crystal  symmetry  system  method  remark  result
monoclinic HfO$_{2}$  P2$_{1}$/c  pair made of a Li interstitial defect and a substitutional N impurity at the O site, charge +1, spin 1/2, on the O site with 3 Hf at a mean 2.08 Å, about C1 symmetry, nucleus: O with 3 Hf at 2.05 to 2.14 Å, 2.81 Å from the atom with the most spin  r2SCAN on HSE06 geometries  this charge is never the stable one  e²qQ/h for ¹⁷O 0.66 MHz; Voronoi spin population of the atom 0.038 electrons
monoclinic ZrO2  P21/c  Hg on Zr's site, charge -1, spin 1/2, about C1 symmetry, nucleus: O with 3 Zr at 2.05 to 2.16 Å, 2.68 Å from the atom with the most spin  r2SCAN on HSE06 geometries  this charge is never the stable one  e²qQ/h for ¹⁷O -0.37 MHz; Voronoi spin population of the atom 0.028 electrons
hafnon (HfO$_{4}$Si)  -  pair made of the O vacancy and a substitutional B impurity at the Si site, charge +2, spin 1/2, about Cs symmetry, nucleus: O with 1 Si at 1.63 Å and 2 Hf at 2.09 to 2.40 Å, 2.57 Å from the atom with the most spin, mean of 2 alike  r2SCAN on HSE06 geometries  -  e²qQ/h for ¹⁷O 3.02 MHz; Voronoi spin population of the atom 0.079 electrons
sapphire (Al$_{2}$O$_{3}$)  -  pair made of a substitutional Zr impurity at the Al site and a substitutional Ca impurity at the Al site, charge -1, spin 1/2, about C3 symmetry, nucleus: O with 3 Al at 1.82 to 1.97 Å and 1 Zr at 2.08 Å, 2.08 Å from the atom with the most spin, mean of 3 alike  PBEsol on HSE06 geometries  the sign means little, as η is near 1  e²qQ/h for ¹⁷O 2.59 MHz